[PBEsol on r²SCAN+rVV10 geometries] Pb_Ba at the 180° (100) domain wall in tetragonal BaTiO3, with a and b clamped to SrTiO3, charge 0, defect at (0, 0, 0) of the non-polar parent's cell, one defect per 65 Å² of wall, wall moving held flat (remark: not checked against measurements): domain-wall motion barrier without the defect, for the same wall area = 0.335 eV